Simulation summary

When the reaction Ga* + 3 F* + Hdmae(g) → Ga vacancy + GaF2(dmae)(g) + HF(g) (dmae = 2-dimethylaminoethoxide) at a top Ga atom (originally bonded to 5 F) on (01-12) GaF3 at the fivefold site (2.01 nm² cell) is calculated with r²SCAN+rVV10 (remark: this method missed its lab check on which materials etch), the overall reaction energy, normalised to the number of atoms removed is 3.66 eV.

We ran ωB97M-V//r²SCAN+rVV10 on the reaction Hf* + 4 F* + 4 Zn(C2H5)2(g) → Hf vacancy + Hf(C2H5)4(g) + 4 ZnF(C2H5)(g) at a top Hf atom (originally bonded to 6 F) on (-111) facet of HfF4 (1.78 nm² cell) (remark: r2SCAN+rVV10 missed its lab check on which materials etch) and found that its overall reaction energy, normalised to the number of atoms removed is 7.85 eV.

When the reaction Zr* + 4 F* + Si(CH3)3(OCH3)(g) → Zr vacancy + ZrF3(OCH3)(g) + SiF(CH3)3(g) at a top Zr atom (originally bonded to 6 F; already out on the surface, 6.4 Å from its lattice site) on fluorinated monoclinic ZrO2(-111), with 18.0 F per nm² (in a rebuilt form of the surface, 1.33 nm² cell) is calculated with ωB97M-V//r²SCAN+rVV10 (remark: r2SCAN+rVV10 missed its lab check on which materials etch; the surface has many rebuilt forms, and lower ones may exist; the surface is metastable, as it has a lower form), the overall reaction energy, normalised to the number of atoms removed is 2.37 eV.

We ran ωB97M-V//r²SCAN+rVV10 on the etch reaction SnO2(s) + 4 CH3SH(g) → Sn(SCH3)4(g) + 2 H2O(g) of periodic bulk crystal of SnO2 in P42/mnm (remark: only r2SCAN+rVV10 has a lab check's verdict) and found that its overall reaction energy, normalised to the number of atoms removed is 0.34 eV.

When the reaction Al* + 3 HCl(g) + N2H4(g) → Al vacancy holding 3 H + AlCl3(N2H4)(g) at a top Al atom (originally bonded to 3 O) on bare α-Al2O3(0001) (1.37 nm² cell) is calculated with RPBE//r²SCAN+rVV10 (remark: not checked against measurements), the overall reaction energy, normalised to the number of atoms removed is -2.59 eV.

When the etch reaction ScF3(s) + Hdmae(g) → ScF2(dmae)(g) + HF(g) (dmae = 2-dimethylaminoethoxide) of periodic bulk crystal of ScF3 in Pm-3m is calculated with RPBE//r²SCAN+rVV10 (remark: only r2SCAN+rVV10 has a lab check's verdict), the overall reaction energy, normalised to the number of atoms removed is 2.34 eV.